When Pt$_{2}$SiSn (Fdd2) is calculated with hybrid DFT (HSE06), the DOS within ~0.4 eV of E$_{F}$ is 0.300 states/eV per atom.
We ran DFT-PBEsol on ZrTaCr$_{2}$C$_{4}$ (P2/m) (same cell size and shape as Cr$_{2}$TaNbC$_{4}$) and found that its isotropic aggregate V$_{P}$ is 7.597 km s⁻¹, its aggregate shear-wave velocity V$_{S}$ is 4.312 km s⁻¹ and its Debye temperature Θ$_{D}$ from the average sound velocity is 668.4 K.
We ran hybrid DFT (HSE06) on In$_{2}$PdRh (Pm$\bar{3}$m) and found that its calculated electronic band gap is 0.0 eV.
When Ga$_{4}$Mn (Im$\bar{3}$m) (biaxial ε$_{∥}$ = +2%, (110) plane) is calculated with DFT-PBEsol (remark: not the ground state), the strain energy per atom is 8.674 meV atom⁻¹ and the ⟨σ$_{∥}$⟩ (tension positive) is 3.976 GPa.
When Mg$_{2}$GeO$_{4}$ (I4/mmm) (P = 16 GPa) is calculated with DFT-PBEsol, the calculated smallest direct gap is 3.728 eV. In the lab, Mg2GeO4 (spinel, Fd-3m) shows an optical gap of 5.1 eV (film, spectroscopic ellipsometry).
We ran hybrid DFT (HSE06) on Au$_{2}$AgCsSe$_{2}$ (C2/m) (biaxially strained by +1.6% in the (001) plane, cell otherwise fixed) and found that its CBM effective mass is 0.40 mₑ.
When Pt$_{4}$Fe$_{2}$MoCu (P4/mmm) (biaxial ε$_{∥}$ = +1.5%, (001) plane) is calculated with hybrid DFT (HSE06), the volume is 14 Å³/atom.
We ran GW (G0W0 from r2SCAN) on C$_{2}$H$_{3}$AuClN (P2$_{1}$/m) (P = 0.5 GPa) and found that its calculated electronic band gap is 5.5 eV.
When PtAs (P6$_{3}$/mmc) is calculated with hybrid DFT (HSE06), the DOS within ~0.2 eV of E$_{F}$ is 0.392 states/eV per atom and the average Fermi velocity is 7.816 10⁵ m/s.
When CuGd$_{2}$O$_{4}$ (I4/mmm) is calculated with r2SCAN-L, the total magnetic moment per atom is 2.0 μB per atom.
We ran DFT (LDA) on Pd$_{3}$LiSr$_{3}$ (Cmcm) (+5.4% shear deformation between [010] and [100]) and found that its DOS within ~0.4 eV of E$_{F}$ is 0.418 states/eV per atom.
We ran PET-OMat-S (machine-learned potential) on Al$_{6}$Ni$_{2}$CaSr (Amm2) and found that its volume is 19 Å³/atom.